DFT results

Compound  Space group  Case  Method  Remark  Result
surface reaction HI(ads) → H(ads) + I(ads) on tetragonal WSi2(112) (Si-terminated, Cl precoverage 4.8 nm⁻²)  -  in-plane cell area 1.24 nm²  r2SCAN+rVV10//rev-vdW-DF2  not checked against measurements; the surface itself rearranges; the layer rearranges into a higher form than its reference, and a lower one may exist  reaction energy (each species adsorbed separately) -1.11 eV
the gas-phase protolysis MoH3Cl + H2 → MoH4 + HCl  -  -  PBE0-D3(BJ)//ωB97X-D3(BJ)  the same calculation in ωB97M-V missed its lab check on activation energies; the saddle lies below the separated products  activation enthalpy at 298 K (from separated reactants, triplet path) 128.3 kJ/mol
Pca2₁ ZrO2 with Al on 3.12% and V on 3.12% of the cation sites  -  cell relaxed to zero stress, single Zr30AlVO64 SQS, all units switched together via the tetragonal structure  HSE06 on r2SCAN+rVV10 geometries  not checked against measurements  switching barrier 18.1 meV per formula unit
Cu(111) clean surface  -  reaction RuO4 → RuO3* + O* (dissociative adsorption), A = 0.88 nm² per surface cell  r2SCAN+rVV10  this method missed its lab check on barriers; a higher saddle may lie on the way; a structure isn't fully relaxed; the saddle covers only a later part of the step; the saddle covers only part of the step  reverse barrier 0.14 eV
cleavage of the Si–Si bond in the Si cluster model SiH2F-SiH3 by aqueous F⁻  -  microsolvated by 3 extra waters, 1 mol/L etchant, associative route  ωB97M-V/C-PCM//B3LYP-D4  this method missed its lab check; rough, as its top isn't a saddle  Gibbs energy barrier at 25 °C (largest rise from the reactants or any minimum reached first) 57.1 kJ/mol; log10 of the Eyring rate per bond in s⁻¹ (25 °C, 1 mol/L of etchant) 2.8
the product complex of the gas-phase protolysis Cu(dmap)2 + HI → Cu(dmap)I + Hdmap  -  doublet; Hdmap: 1-dimethylamino-2-propanol, dmap: 1-dimethylamino-2-propoxide  ωB97X-D3(BJ)  -  H-O distance (bond that the reaction forms) 0.97 Å; H-O Mayer bond order (bond that the reaction forms) 0.92
HfZrO4  Pc  La on Zr's site next to Ti on Hf's site, polar orthorhombic phase, Hf and Zr in alternate (001) planes, charge -2, spin 1/2, about C1 symmetry, nucleus: Ti with 7 O at 1.92 to 2.48 Å, part of the defect and with the most spin  r2SCAN on HSE06 geometries  not checked against measurements  quadrupole coupling eQVzz/h of ⁴⁷Ti -40.8 MHz
reaction ZrI4* + H* → ZrI3* + HI* on Al-terminated D023-ZrAl3(110)  -  -  rev-vdW-DF2  this method puts whole depositions too far uphill  reaction energy (each species adsorbed separately) 1.95 eV